single Pt adatom at an A step (with a square microfacet) of Ni(111)
functional: RPBE
first-neighbor distance to Ni at the foot of the step: 2.50 Å
q_Bader at the step foot: -0.47 e
unsigned Hirshfeld atomic spin moment at the foot of the step: 0.40 μB